Simulation summary

rev-vdW-DF2 gives Sc(N(CH3)2)3 adsorbed on Al/Sc-terminated Al3Sc(111) a d(Sc_ads–Al_surf), shortest of 2.89 Å, a shortest bond from adsorbate Sc to surface Sc of 3.56 Å, a d(N_ads–Sc_surf), shortest of 2.29 Å, a Sc–N bond length in the adsorbate of 2.28 Å and a C–N bond length in the adsorbate of 1.48 Å.